## HfO2 in Pca21, Al on Hf's site next to N on O's site, charge -1, spin 1/2, on the O site with 3 Hf at a mean 2.10 Å, about C1 symmetry, nucleus: O with 4 Hf at 2.12 to 2.27 Å, 2.91 Å from the atom with the most spin
HSE06 results
remark: the electron may be partly the host's own
¹⁷O hyperfine coupling (A$_{xx}$ + A$_{yy}$ + A$_{zz}$)/3: -5.95 MHz
anisotropic part b of the ¹⁷O hyperfine interaction (A∥ = a$_{iso}$ + 2b): -3.10 MHz
¹⁷O quadrupole coupling constant: -1.10 MHz
asymmetry parameter η: 0.63
atomic spin population (Voronoi partitioning): 0.019 electrons
N$_s$↑ − N$_s$↓ in the atom's PAW sphere: 0.001 electrons

## reaction Ni(CH2CHCH2)(Cp)* + H* → Ni(CH2CHCH2)* + CpH* on Ni-terminated δ-Ni2Si(100) (axes b < a < c) precovered with 7.6 H per nm², slab area 1.05 × 10⁻¹⁴ cm² per cell
harmonic transition-state theory on optB88-vdW//rev-vdW-DF2 results
remark: the same calculation in rev-vdW-DF2 missed its lab check on clean surfaces' barriers; the layer rearranges into a higher form than its reference, and a lower one may exist; an adsorbate's ring lies on the surface, and has nearly left its metal; the barrier may be too low, as DFT didn't follow the whole path; DFT didn't follow the whole path; may be too fast, as any rise to the separated fragments isn't counted
log10 of the forward rate coefficient in s⁻¹ per surface site at 200 °C, for unit coverages of the reactants: 7.1
log10 of the forward rate coefficient in s⁻¹ per surface site at 300 °C, for unit coverages of the reactants: 8.1
log10 of the forward rate coefficient in s⁻¹ per surface site at 400 °C, for unit coverages of the reactants: 8.8